Zn_5/MgO(100) (clean surface), lowest-energy flat-lying configuration | r²SCAN+rVV10 | shortest Zn-Zn distance within the cluster: 2.48 Å | shortest distance to a surface O atom: 2.29 Å | net Bader charge on the cluster: -0.19 e | net Hirshfeld spin moment on the cluster: 0.0 μB | adhesion energy against the free cluster frozen in this shape (positive if bound): 1.88 eV
Zn_5 on β-Mo<sub>2</sub>N-structured tetragonal W<sub>2</sub>N(001), bare surface, lowest-energy flat-lying configuration | GGA-PBEsol (remark: the surface is metastable, as it has a lower form) | shortest Zn-Zn distance within the cluster: 2.93 Å | shortest distance to a surface N atom: 2.11 Å | net Bader charge on the cluster: -0.29 e | net Hirshfeld spin moment on the cluster: 0.0 μB | adhesion energy against the free cluster frozen in this shape (positive if bound): 9.59 eV
a 4-atom Zn cluster on bare NiAl(110), lowest flat-lying form | r²SCAN+rVV10 | shortest Zn-Zn distance within the cluster: 2.46 Å | shortest distance to a surface Ni atom: 2.33 Å | net Bader charge on the cluster: -0.10 e | net Hirshfeld spin moment on the cluster: 0.0 μB | adhesion energy against the free cluster frozen in this shape (positive if bound): 5.84 eV